{"formula": "C on Si's site near the interface of nitrided SiO2 on the polar faces of 4H-SiC", "case": "depth 3.2 Å into 4H-SiC measured from interface 1, the (0001) Si face of 4H-SiC facing nitrided SiO2", "xc": "hybrid DFT (HSE06)", "remark": "one site in one model; this method missed its lab check", "thermodynamic transition level ε(+1/0) relative to the 4H-SiC valence band maximum [eV]": 0.51, "thermodynamic transition level ε(0/-1) relative to the 4H-SiC valence band maximum [eV]": 2.74}